When 3R-MoS2 (space group R3m) is calculated with hybrid DFT (HSE06), the valence band complexity factor N_v*K* from HSE06 is 1, the HSE06 hole DOS mass is 0.61 mₑ, the hole mass m_h along the lowest-mass direction with the HSE06 hybrid functional is 0.54 mₑ, the HSE06-calculated hole mass m_h along the highest-mass direction is 0.83 mₑ, the minimum vertical separation between the two highest valence bands near the VBM (HSE06) is 2.46 eV and the assured N_v*K* for holes (HSE06) is 1.